Relaxed structures from a DFT study of these cases:
- HfCl4 adsorbed on a full inhibitor layer of (dimethylamino)trimethylsilane (bound by SiMe3(NMe2) + H* → SiC3H9* + C2H7N; 2.8 per nm²) on wurtzite CoO(0001) with 5.7 bridging OH per nm² (a model of cobalt's native oxide)
- the reaction O-[C3H9Si]* + HfCl4 → O-HfCl3* + [C3H9Si]Cl at a full inhibitor layer of (dimethylamino)trimethylsilane (bound by SiMe3(NMe2) + H* → SiC3H9* + C2H7N; 2.8 per nm²) on wurtzite CoO(0001) with 5.7 bridging OH per nm² (a model of cobalt's native oxide)
- the reaction O-H* + HfCl4 → O-HfCl3* + HCl at a full inhibitor layer of (dimethylamino)trimethylsilane (bound by SiMe3(NMe2) + H* → SiC3H9* + C2H7N; 2.8 per nm²) on wurtzite CoO(0001) with 5.7 bridging OH per nm² (a model of cobalt's native oxide)
- the reaction HfCl4 → HfCl3* + Cl* at a full inhibitor layer of (dimethylamino)trimethylsilane (bound by SiMe3(NMe2) + H* → SiC3H9* + C2H7N; 2.8 per nm²) on wurtzite CoO(0001) with 5.7 bridging OH per nm² (a model of cobalt's native oxide)
- HfCl4 adsorbed on a full inhibitor layer of (dimethylamino)trimethylsilane (bound by SiMe3(NMe2) + H* → SiC3H9* + C2H7N; 2.8 per nm²), less one molecule per cell, on wurtzite CoO(0001) with 5.7 bridging OH per nm² (a model of cobalt's native oxide)
- the reaction HfCl4 → HfCl3* + Cl* at a full inhibitor layer of (dimethylamino)trimethylsilane (bound by SiMe3(NMe2) + H* → SiC3H9* + C2H7N; 2.8 per nm²), less one molecule per cell, on wurtzite CoO(0001) with 5.7 bridging OH per nm² (a model of cobalt's native oxide)
- the reaction O-H* + HfCl4 → O-HfCl3* + HCl at a full inhibitor layer of (dimethylamino)trimethylsilane (bound by SiMe3(NMe2) + H* → SiC3H9* + C2H7N; 2.8 per nm²), less one molecule per cell, on wurtzite CoO(0001) with 5.7 bridging OH per nm² (a model of cobalt's native oxide)
- the reaction O-[C3H9Si]* + HfCl4 → O-HfCl3* + [C3H9Si]Cl at a full inhibitor layer of (dimethylamino)trimethylsilane (bound by SiMe3(NMe2) + H* → SiC3H9* + C2H7N; 2.8 per nm²), less one molecule per cell, on wurtzite CoO(0001) with 5.7 bridging OH per nm² (a model of cobalt's native oxide)

They can include metastable forms and reference structures, such as a clean host or a free molecule. Learned potentials proposed many of the starting structures, and made any amorphous part.

A slab (C9Cl3Co48H39HfO56Si3), relaxed in r2SCAN+rVV10 with the first 40 atoms held:
159
Lattice="12.7368 0 0 -6.3684 11.0304 0 0 0 30" pbc="T T F"
H 1.754 0.906 6
H 8.122 0.905 6.001
H 0.161 3.662 6
H 6.529 3.664 6.001
H -1.429 6.42 6.001
H 4.937 6.42 6
H -3.023 9.176 6.001
H 3.343 9.177 6.001
O 1.616 0.841 6.953
O 7.983 0.842 6.953
O 4.662 0.851 7.036
O 11.029 0.853 7.035
O 0.023 3.599 6.952
O 3.07 3.609 7.035
O 6.391 3.6 6.953
O 9.437 3.61 7.036
O -1.568 6.356 6.953
O 1.477 6.366 7.035
O 4.799 6.357 6.953
O 7.845 6.368 7.035
O -3.161 9.113 6.953
O -0.115 9.124 7.035
O 3.206 9.114 6.953
O 6.253 9.125 7.036
Co -0.131 1.685 7.573
Co 6.237 1.686 7.574
Co -1.722 4.443 7.574
Co 4.645 4.444 7.575
Co -3.314 7.199 7.574
Co 3.053 7.201 7.575
Co -4.906 9.958 7.574
Co 1.461 9.959 7.574
Co 3.227 1.888 7.74
Co 9.595 1.89 7.74
Co 1.635 4.645 7.739
Co 8.002 4.647 7.74
Co 0.044 7.403 7.741
Co 6.411 7.405 7.74
Co -1.549 10.16 7.74
Co 4.818 10.162 7.739
O -0.042 1.822 9.527
O 6.329 1.823 9.513
O -1.651 4.604 9.533
O 4.697 4.568 9.523
O -3.228 7.356 9.541
O 3.185 7.393 9.488
O -4.806 10.133 9.545
O 1.504 10.1 9.53
O 3.168 1.85 9.722
O 9.546 1.859 9.68
O 1.606 4.592 9.684
O 7.955 4.573 9.684
O 6.368 7.349 9.669
O -0.039 7.359 9.707
O -1.588 10.096 9.72
O 4.778 10.11 9.663
Co -0.06 3.671 10.146
Co 4.735 6.414 10.143
Co 3.131 9.227 10.15
Co 7.926 0.917 10.186
Co 6.304 3.667 10.151
Co -1.658 6.409 10.243
Co 1.627 6.471 10.221
Co -3.246 9.192 10.215
Co 1.527 0.926 10.259
Co 4.784 0.932 10.338
Co 11.122 0.917 10.339
Co 7.934 6.413 10.319
Co 6.363 9.198 10.331
Co 3.175 3.692 10.422
Co 9.549 3.686 10.408
Co 0.003 9.193 10.419
O 4.733 6.351 12.049
O 7.948 0.869 12.098
O 6.266 3.616 12.067
O 0.039 3.658 12.063
O 3.118 9.18 12.06
O 1.537 0.954 12.233
O -1.697 6.416 12.229
O 1.711 6.533 12.171
O -3.225 9.237 12.201
O 11.082 0.803 12.265
O 4.806 0.933 12.32
O 9.561 3.72 12.337
O 7.885 6.388 12.307
O 6.29 9.123 12.251
O 3.15 3.738 12.441
Co -3.303 7.397 12.521
O 0.026 9.132 12.452
Co -0.105 1.845 12.758
Co 6.446 1.856 12.793
Co 1.497 4.699 12.79
Co -0.002 7.209 12.798
Co 3.293 7.425 12.75
Co 3.155 1.829 12.904
Co 4.838 4.634 12.877
Co -4.906 10.109 12.851
Co -1.61 10.115 12.919
Co 1.677 10.154 12.864
Co 7.83 4.501 12.989
Co -1.527 4.56 12.994
Co 6.216 7.289 13.029
Co 4.644 10.036 13.077
Co 9.503 1.758 13.162
O 7.796 2.656 14.078
O 0.116 5.552 14.092
O 4.623 8.181 14.072
O 6.181 5.439 14.176
O 2.987 10.903 14.279
Cl -1.321 2.684 14.588
O -5.085 10.184 14.735
O -2.053 10.131 14.84
O 3.202 1.585 14.866
H 7.678 2.644 15.033
H 4.559 8.148 15.03
H 6.564 0.065 15.167
H 2.922 6.204 15.186
H 2.796 2.314 15.35
H 9.03 4.623 15.337
H 8.892 6.399 15.314
H 0.377 8.344 15.292
H -1.522 9.528 15.373
Si 0.477 5.862 15.686
H 2.584 4.567 15.76
Si 6.651 5.443 15.762
C 8.533 5.483 15.802
H 5.752 3.113 15.899
C 2.326 5.623 15.9
H -1.152 7.662 15.922
Hf -3.757 10.828 15.857
Si 2.604 10.888 15.897
C -0.058 7.63 16.001
C 7.127 0.16 16.1
H 2.704 8.383 16.062
H 6.457 7.889 16.213
H 6.928 1.163 16.486
C 5.945 3.926 16.606
C 3.059 9.235 16.644
H 9.593 2.162 16.677
C 6.089 6.967 16.674
H -1.48 4.805 16.776
H 8.882 5.537 16.838
H 5 7.009 16.757
H 4.144 9.165 16.763
H 0.315 10.493 16.815
H 10.935 1.044 16.907
C 9.848 1.132 16.936
H -0.063 3.759 16.911
C -0.399 4.796 16.926
H 2.651 5.9 16.907
H 0.196 7.966 17.009
H 4.985 4.166 17.071
Cl 1.57 1.34 17.416
H 6.596 3.545 17.399
Cl -3.28 9.095 17.477
H 2.63 9.148 17.647
H 6.486 6.948 17.693
H -0.2 5.199 17.923
H 9.528 0.967 17.971

A slab (C9Cl4Co48H40HfO56Si3), relaxed in r2SCAN+rVV10 with the first 40 atoms held:
161
Lattice="12.7368 0 0 -6.3684 11.0304 0 0 0 27.5" pbc="T T F"
H 1.754 0.906 6
H 8.122 0.905 6.001
H 0.161 3.662 6
H 6.529 3.664 6.001
H -1.429 6.42 6.001
H 4.937 6.42 6
H -3.023 9.176 6.001
H 3.343 9.177 6.001
O 1.616 0.841 6.953
O 7.983 0.842 6.953
O 4.662 0.851 7.036
O 11.029 0.853 7.035
O 0.023 3.599 6.952
O 3.07 3.609 7.035
O 6.391 3.6 6.953
O 9.437 3.61 7.036
O -1.568 6.356 6.953
O 1.477 6.366 7.035
O 4.799 6.357 6.953
O 7.845 6.368 7.035
O -3.161 9.113 6.953
O -0.115 9.124 7.035
O 3.206 9.114 6.953
O 6.253 9.125 7.036
Co -0.131 1.685 7.573
Co 6.237 1.686 7.574
Co -1.722 4.443 7.574
Co 4.645 4.444 7.574
Co -3.314 7.199 7.574
Co 3.053 7.201 7.574
Co -4.906 9.958 7.574
Co 1.461 9.959 7.574
Co 3.227 1.888 7.74
Co 9.595 1.89 7.74
Co 1.635 4.645 7.739
Co 8.002 4.647 7.74
Co 0.044 7.403 7.741
Co 6.411 7.405 7.739
Co -1.549 10.16 7.74
Co 4.818 10.162 7.739
O -0.063 1.819 9.541
O 6.303 1.838 9.514
O -1.613 4.583 9.54
O 4.7 4.581 9.521
O -3.241 7.358 9.518
O 3.184 7.355 9.501
O 1.541 10.096 9.516
O -4.841 10.162 9.509
O 3.204 1.853 9.722
O 9.538 1.885 9.688
O 1.572 4.572 9.708
O 7.981 4.624 9.702
O 0.01 7.345 9.695
O 6.396 7.358 9.689
O -1.542 10.115 9.697
O 4.764 10.152 9.669
Co 7.909 0.922 10.124
Co 6.325 3.692 10.127
Co -3.238 9.221 10.078
Co 3.152 9.197 10.143
Co 1.537 0.946 10.217
Co -0.059 3.631 10.243
Co -1.653 6.433 10.152
Co 4.76 6.421 10.16
Co 1.639 6.443 10.289
Co 6.346 9.223 10.319
Co 4.791 0.922 10.387
Co 11.1 0.944 10.39
Co 3.178 3.697 10.41
Co 9.56 3.711 10.417
Co 7.971 6.459 10.419
Co 0.031 9.183 10.384
O 7.887 0.828 12.037
O 6.289 3.606 12.036
O 3.166 9.111 12.049
O -3.28 9.258 11.988
O 4.769 6.338 12.079
O -1.687 6.454 12.096
O 1.602 0.957 12.171
O 0 3.508 12.214
O 6.266 9.198 12.246
O 11.011 0.898 12.335
O 1.713 6.479 12.257
O 4.791 0.834 12.395
O 3.141 3.741 12.424
O 9.588 3.72 12.384
O 7.966 6.458 12.398
O 0.056 9.104 12.388
Co -4.864 10.119 12.71
Co 6.414 1.847 12.766
Co -1.507 4.64 12.76
Co -0.019 7.209 12.836
Co 3.318 7.381 12.82
Co -3.18 7.478 12.805
Co 1.684 10.096 12.758
Co -0.043 1.698 12.903
Co 3.178 1.831 12.896
Co 1.466 4.648 12.852
Co 4.851 4.6 12.883
Co -1.66 9.963 12.864
Co 9.375 1.78 13.011
Co 7.815 4.548 13.028
Co 6.251 7.323 12.974
Co 4.621 10.054 13.105
O 7.806 2.661 14.029
O -0.09 5.549 14.064
O 4.692 8.187 14.086
O 6.223 5.242 14.211
O -2.252 8.596 14.199
O 2.912 10.847 14.207
O -4.476 9.962 14.617
O -0.077 0.819 14.701
H -3.637 9.447 14.705
H 7.684 2.672 14.983
H -1.784 8.31 14.99
H 4.736 8.255 15.047
H -0.104 10.124 15.005
H 6.394 0.85 15.13
H 11.78 0.894 15.098
Cl 2.993 1.867 15.181
H -1.136 3.046 15.496
H 10.269 4.226 15.486
H 8.73 6.263 15.531
H 7.618 7.64 15.544
H 2.105 8.21 15.587
C 0.351 10.94 15.584
Si -0.27 5.351 15.716
Si 2.213 10.687 15.707
Si 6.43 5.458 15.842
C -1.506 3.971 15.947
H 4.185 6.544 15.945
H 1.889 4.147 15.978
C 7.835 6.676 16.013
Hf 1.295 0.089 16.191
H 2.037 5.888 16.282
H -0.371 7.788 16.284
H 9.405 1.883 16.44
C 1.401 5.011 16.433
H -2.004 7.062 16.372
C 2.388 8.943 16.352
H 6.282 3.04 16.496
C -0.939 6.889 16.544
H 7.974 3.616 16.613
C 4.83 5.996 16.631
H -0.109 10.895 16.577
C 6.924 3.891 16.746
H 3.398 8.713 16.691
C 9.358 0.882 16.875
Cl 5.952 9.574 16.884
H -1.679 3.757 17.004
H 4.27 5.117 16.959
H 10.379 0.588 17.135
H 8.087 6.884 17.056
H 1.721 8.795 17.206
Cl -3.26 10.162 17.427
H 1.351 4.82 17.507
H 5.004 6.624 17.508
H -0.828 6.771 17.626
Cl 0.624 1.801 17.735
H 8.798 0.957 17.81
H 6.795 4.063 17.819

A slab (C9Cl4Co48H40HfO56Si3), relaxed in r2SCAN+rVV10 with the first 40 atoms held:
161
Lattice="12.7368 0 0 -6.3684 11.0304 0 0 0 27.5" pbc="T T F"
H 1.754 0.906 6
H 8.122 0.905 6.001
H 0.161 3.662 6
H 6.529 3.664 6.001
H -1.429 6.42 6.001
H 4.937 6.42 6
H -3.023 9.176 6.001
H 3.343 9.177 6.001
O 1.616 0.841 6.953
O 7.983 0.842 6.953
O 4.662 0.851 7.036
O 11.029 0.853 7.035
O 0.023 3.599 6.952
O 3.07 3.609 7.035
O 6.391 3.6 6.953
O 9.437 3.61 7.036
O -1.568 6.356 6.953
O 1.477 6.366 7.035
O 4.799 6.357 6.953
O 7.845 6.368 7.035
O -3.161 9.113 6.953
O -0.115 9.124 7.035
O 3.206 9.114 6.953
O 6.253 9.125 7.036
Co -0.131 1.685 7.573
Co 6.237 1.686 7.574
Co -1.722 4.443 7.574
Co 4.645 4.444 7.574
Co -3.314 7.199 7.574
Co 3.053 7.201 7.574
Co -4.906 9.958 7.574
Co 1.461 9.959 7.574
Co 3.227 1.888 7.74
Co 9.595 1.89 7.74
Co 1.635 4.645 7.739
Co 8.002 4.647 7.74
Co 0.044 7.403 7.741
Co 6.411 7.405 7.739
Co -1.549 10.16 7.74
Co 4.818 10.162 7.739
O -0.067 1.825 9.527
O 6.338 1.832 9.508
O -1.641 4.63 9.537
O 4.747 4.59 9.501
O -3.243 7.375 9.54
O 3.13 7.352 9.511
O -4.811 10.085 9.513
O 1.502 10.078 9.528
O 3.198 1.871 9.687
O 9.589 1.861 9.705
O 1.578 4.606 9.688
O 8.012 4.615 9.694
O 6.406 7.33 9.671
O -0.007 7.351 9.722
O -1.571 10.12 9.725
O 4.749 10.154 9.683
Co 1.546 0.912 10.095
Co 7.943 0.907 10.112
Co 6.358 3.687 10.111
Co 4.742 6.44 10.104
Co -0.062 3.669 10.164
Co -1.672 6.459 10.223
Co -3.228 9.196 10.217
Co 3.129 9.196 10.151
Co 3.19 3.728 10.341
Co 6.333 9.187 10.289
Co 4.787 0.954 10.35
Co 9.575 3.695 10.421
Co 1.605 6.441 10.37
Co 7.973 6.442 10.418
Co -0.006 9.178 10.436
Co 11.148 0.935 10.455
O 1.646 0.794 12.014
O 7.949 0.823 12.029
O 6.369 3.618 12.024
O 4.752 6.367 12.012
O -0.049 3.575 12.093
O 3.102 9.094 12.063
O -1.74 6.512 12.193
O 6.243 9.09 12.206
O -3.196 9.228 12.18
O 4.766 1.028 12.338
O 3.198 3.785 12.301
O 1.633 6.388 12.348
O 11.179 0.877 12.434
O 9.59 3.674 12.391
O 7.948 6.414 12.385
O -0.038 9.101 12.479
Co 6.475 1.848 12.72
Co -1.535 4.645 12.736
Co 4.878 4.62 12.734
Co -4.883 10.031 12.664
Co 0.125 1.775 12.789
Co 3.066 1.898 12.79
Co 3.26 7.322 12.765
Co 1.638 10.1 12.787
Co -0.061 7.172 12.945
Co -1.63 10.166 12.893
Co 1.471 4.517 13.038
Co 7.847 4.527 13.048
Co 6.232 7.257 13.029
Co -3.262 7.449 12.962
Co 9.462 1.726 13.056
Co 4.631 9.986 13.088
O 1.577 2.575 14.04
O 7.832 2.616 14.04
O -0.189 5.412 14.147
O 4.606 8.11 14.07
O 6.18 5.343 14.168
O 2.944 10.85 14.195
O -2.347 10.712 14.659
Cl -5.653 10.319 14.826
H 4.307 0.569 14.919
O -3.222 8.147 14.862
H 1.625 2.294 14.966
H 7.731 2.472 14.986
H 4.574 8.02 15.027
H 5.487 2.515 15.077
H -0.669 2.373 15.197
H 10.509 3.225 15.163
H 2.171 8.018 15.171
H 3.949 3.371 15.254
H 0.646 8.926 15.302
H -3.182 7.382 15.454
C -1.254 3.167 15.669
C 4.949 3.251 15.687
Si -0.435 4.86 15.699
Si 5.867 4.889 15.73
C 1.645 8.797 15.736
Si 2.582 10.427 15.758
H 6.898 0.8 16.002
H 8.244 4.2 16.149
H 1.98 4.324 16.067
H 3.85 6.312 16.055
H -2.648 5.802 16.205
Hf -3.461 9.796 16.172
H -1.369 7.016 16.533
H 4.821 9.524 16.506
C 7.827 0.659 16.562
C 1.188 4.84 16.614
C -1.637 5.96 16.595
C 4.782 6.136 16.599
H 8.324 1.624 16.701
H 4.813 2.822 16.683
H -1.453 2.851 16.699
C 7.462 4.739 16.69
H 5.312 7.082 16.747
H 11.049 0.214 16.78
H 1.522 5.864 16.801
H 1.492 8.425 16.754
C 4.121 10.306 16.804
H 7.843 5.735 16.93
Cl 2.455 1.004 17.022
Cl -1.509 9.498 17.487
H 7.532 0.308 17.554
H 7.301 4.222 17.641
H 1.088 4.342 17.581
H 4.508 5.77 17.592
Cl -4.854 8.426 17.578
H -1.685 5.705 17.657
H 3.844 10.116 17.844

A slab (C9Cl4Co48H40HfO56Si3), relaxed in r2SCAN+rVV10 with the first 40 atoms held:
161
Lattice="12.7368 0 0 -6.3684 11.0304 0 0 0 27.5" pbc="T T F"
H 1.754 0.906 6
H 8.122 0.905 6.001
H 0.161 3.662 6
H 6.529 3.664 6.001
H -1.429 6.42 6.001
H 4.937 6.42 6
H -3.023 9.176 6.001
H 3.343 9.177 6.001
O 1.616 0.841 6.953
O 7.983 0.842 6.953
O 4.662 0.851 7.036
O 11.029 0.853 7.035
O 0.023 3.599 6.952
O 3.07 3.609 7.035
O 6.391 3.6 6.953
O 9.437 3.61 7.036
O -1.568 6.356 6.953
O 1.477 6.366 7.035
O 4.799 6.357 6.953
O 7.845 6.368 7.035
O -3.161 9.113 6.953
O -0.115 9.124 7.035
O 3.206 9.114 6.953
O 6.253 9.125 7.036
Co -0.131 1.685 7.573
Co 6.237 1.686 7.574
Co -1.722 4.443 7.574
Co 4.645 4.444 7.574
Co -3.314 7.199 7.574
Co 3.053 7.201 7.574
Co -4.906 9.958 7.574
Co 1.461 9.959 7.574
Co 3.227 1.888 7.74
Co 9.595 1.89 7.74
Co 1.635 4.645 7.739
Co 8.002 4.647 7.74
Co 0.044 7.403 7.741
Co 6.411 7.405 7.739
Co -1.549 10.16 7.74
Co 4.818 10.162 7.739
O -0.059 1.812 9.541
O 6.306 1.83 9.515
O -1.612 4.575 9.54
O 4.704 4.576 9.521
O -3.238 7.349 9.518
O 3.186 7.35 9.5
O 1.543 10.091 9.516
O -4.839 10.154 9.511
O 3.206 1.848 9.722
O 9.543 1.878 9.688
O 1.575 4.568 9.707
O 7.981 4.616 9.703
O 0.011 7.34 9.695
O 6.398 7.352 9.689
O -1.543 10.108 9.697
O 4.769 10.145 9.671
Co 7.913 0.916 10.125
Co 6.325 3.683 10.13
Co -3.237 9.211 10.08
Co 3.155 9.19 10.139
Co 1.541 0.938 10.218
Co -0.055 3.624 10.241
Co -1.651 6.424 10.152
Co 4.762 6.416 10.161
Co 1.64 6.439 10.289
Co 6.35 9.215 10.323
Co 4.793 0.915 10.386
Co 11.106 0.938 10.392
Co 3.181 3.692 10.407
Co 9.561 3.704 10.416
Co 7.972 6.451 10.418
Co 0.031 9.178 10.382
O 7.891 0.832 12.037
O 6.286 3.602 12.039
O 3.163 9.111 12.046
O -3.279 9.251 11.99
O 4.766 6.338 12.079
O -1.684 6.449 12.095
O 1.606 0.952 12.172
O 0.002 3.508 12.212
O 11.018 0.894 12.338
O 1.712 6.477 12.256
O 6.271 9.192 12.251
O 4.793 0.828 12.394
O 3.14 3.739 12.422
O 9.59 3.714 12.384
O 7.968 6.451 12.396
O 0.058 9.103 12.385
Co -4.861 10.114 12.717
Co 6.415 1.843 12.768
Co -1.506 4.636 12.758
Co -0.018 7.208 12.836
Co 3.314 7.381 12.817
Co -3.178 7.471 12.805
Co 1.683 10.099 12.757
Co -0.035 1.699 12.901
Co 3.184 1.829 12.893
Co 1.467 4.646 12.856
Co 4.848 4.601 12.881
Co -1.66 9.957 12.864
Co 9.381 1.778 13.017
Co 7.815 4.543 13.026
Co 6.253 7.313 12.984
Co 4.62 10.05 13.096
O 7.805 2.66 14.03
O -0.087 5.55 14.067
O 4.688 8.184 14.083
O 6.221 5.252 14.206
O -2.244 8.584 14.197
O 2.907 10.849 14.207
O -4.456 9.976 14.62
O -0.054 0.843 14.708
H -3.623 9.452 14.71
H 7.685 2.671 14.984
H -1.773 8.297 14.986
H 4.724 8.258 15.045
H -0.11 10.132 14.985
H 11.801 0.893 15.104
H 6.383 0.855 15.151
Cl 3.013 1.876 15.181
H -1.125 3.039 15.464
H 10.271 4.209 15.474
H 8.721 6.294 15.519
H 7.601 7.664 15.524
H 2.109 8.209 15.576
C 0.342 10.935 15.583
Si -0.272 5.343 15.717
Si 2.205 10.686 15.705
Si 6.429 5.473 15.838
C -1.502 3.953 15.931
H 4.18 6.551 15.947
H 1.9 4.16 15.965
C 7.824 6.705 15.999
Hf 1.316 0.106 16.193
H 2.023 5.893 16.325
H -0.38 7.776 16.302
C 2.388 8.94 16.345
H 9.38 1.884 16.45
C 1.397 5.005 16.439
H -2.012 7.048 16.385
H 6.302 3.057 16.504
H 7.991 3.645 16.602
C 4.827 5.998 16.628
C -0.947 6.874 16.554
H -0.119 10.865 16.574
C 6.941 3.914 16.744
H 3.399 8.715 16.683
C 9.339 0.881 16.879
H 4.269 5.115 16.948
Cl 5.953 9.607 16.877
H -1.675 3.72 16.985
H 8.075 6.924 17.041
H 10.36 0.594 17.144
H 1.722 8.784 17.199
Cl -3.252 10.157 17.431
H 1.334 4.778 17.506
H 4.999 6.62 17.51
H -0.834 6.747 17.636
Cl 0.667 1.817 17.747
H 8.772 0.947 17.812
H 6.82 4.091 17.817

A slab (C9Co48H40O56Si3), relaxed in r2SCAN+rVV10 with the first 40 atoms held:
156
Lattice="12.7368 0 0 -6.3684 11.0304 0 0 0 25" pbc="T T F"
H 1.754 0.906 6.001
H 8.122 0.905 6.001
H 0.161 3.662 6
H 6.529 3.664 6.001
H -1.429 6.42 6.001
H 4.937 6.42 6.001
H -3.023 9.176 6.001
H 3.343 9.177 6.001
O 1.616 0.841 6.953
O 7.983 0.842 6.953
O 4.662 0.851 7.036
O 11.029 0.853 7.035
O 0.023 3.599 6.952
O 3.07 3.609 7.035
O 6.391 3.6 6.953
O 9.437 3.61 7.036
O -1.568 6.356 6.953
O 1.477 6.366 7.035
O 4.799 6.357 6.953
O 7.845 6.368 7.035
O -3.161 9.113 6.953
O -0.115 9.124 7.035
O 3.206 9.114 6.953
O 6.253 9.125 7.036
Co -0.131 1.685 7.573
Co 6.237 1.686 7.574
Co -1.722 4.443 7.574
Co 4.645 4.444 7.574
Co -3.314 7.199 7.574
Co 3.053 7.201 7.574
Co -4.906 9.958 7.574
Co 1.461 9.959 7.574
Co 3.227 1.888 7.74
Co 9.595 1.89 7.74
Co 1.635 4.645 7.739
Co 8.002 4.647 7.74
Co 0.044 7.403 7.741
Co 6.411 7.405 7.739
Co -1.549 10.16 7.74
Co 4.818 10.162 7.739
O -0.052 1.826 9.517
O 6.32 1.837 9.516
O -1.635 4.588 9.516
O 4.723 4.584 9.517
O -3.229 7.346 9.515
O 3.129 7.334 9.519
O -4.821 10.106 9.511
O 1.54 10.107 9.514
O 3.218 1.871 9.703
O 9.586 1.863 9.701
O 1.624 4.618 9.707
O 7.986 4.617 9.701
O 0.037 7.377 9.703
O 6.393 7.374 9.703
O -1.562 10.139 9.7
O 4.799 10.137 9.7
Co 1.568 0.927 10.113
Co 7.93 0.928 10.116
Co -0.025 3.676 10.125
Co 6.332 3.684 10.135
Co -1.616 6.44 10.118
Co 4.741 6.429 10.125
Co -3.212 9.198 10.122
Co 3.149 9.189 10.11
Co 4.791 0.944 10.408
Co 11.155 0.939 10.414
Co 3.199 3.701 10.429
Co 9.566 3.7 10.403
Co 1.601 6.449 10.425
Co 7.976 6.454 10.396
Co 0.011 9.215 10.408
Co 6.382 9.219 10.391
O 1.57 0.845 12.031
O 7.933 0.863 12.036
O -0.031 3.581 12.048
O 4.73 6.345 12.05
O -1.614 6.372 12.041
O -3.222 9.12 12.039
O 3.13 9.097 12.028
O 6.318 3.615 12.055
O 4.781 0.909 12.387
O 11.128 0.898 12.404
O 3.191 3.68 12.411
O 9.561 3.679 12.377
O 1.565 6.406 12.418
O 7.963 6.426 12.381
O 0 9.187 12.383
O 6.367 9.201 12.366
Co 0.059 1.799 12.745
Co -1.525 4.593 12.723
Co -3.124 7.348 12.744
Co 3.221 7.325 12.748
Co 1.647 10.115 12.72
Co 6.423 1.836 12.752
Co 4.841 4.594 12.822
Co -4.72 10.107 12.751
Co 3.059 1.771 13.031
Co 9.419 1.769 13.027
Co 7.829 4.533 13.021
Co -0.141 7.283 13.04
Co 6.236 7.292 12.95
Co -1.725 10.044 13.03
Co 4.618 10.033 13.008
Co 1.439 4.512 13.051
O 4.591 8.146 14.047
O 1.416 2.598 14.091
O 7.798 2.642 14.06
O -1.77 8.161 14.083
O -3.366 10.903 14.098
O -0.234 5.316 14.195
O 6.213 5.353 14.186
O 2.956 10.836 14.17
H 1.32 2.496 15.041
H 7.689 2.603 15.013
H -1.888 8.073 15.031
H 4.527 8.12 15.004
H -3.483 10.818 15.048
H 2.13 8.015 15.243
H -0.944 2.439 15.307
H 10.286 3.353 15.303
H 8.197 7.332 15.358
H 0.678 9.002 15.431
H 6.707 8.246 15.565
Si -0.555 4.893 15.745
Si 2.699 10.415 15.732
C -1.48 3.255 15.805
Si 6.337 5.749 15.771
C 1.688 8.832 15.824
H 3.917 6.384 15.94
C 7.264 7.38 15.933
H 5.185 10.437 15.95
H -2.589 6.299 16.056
H 7.117 0.861 16.173
H 1.787 4.159 16.268
H 8.326 4.346 16.336
C 8.087 0.69 16.649
C 4.638 5.836 16.553
C -1.655 6.146 16.602
C 4.351 10.195 16.617
H 8.628 1.638 16.699
C 7.319 4.481 16.74
C 1.034 4.801 16.731
H 4.238 4.826 16.672
H -1.148 7.109 16.718
H -1.677 2.947 16.837
H 6.819 3.508 16.753
H 1.479 5.797 16.81
H 1.585 8.486 16.859
H 7.533 7.579 16.976
H 4.508 9.175 16.984
H 4.661 6.295 17.545
H 4.427 10.858 17.483
H -1.92 5.798 17.605
H 7.897 0.371 17.678
H 0.859 4.438 17.748
H 7.426 4.8 17.781
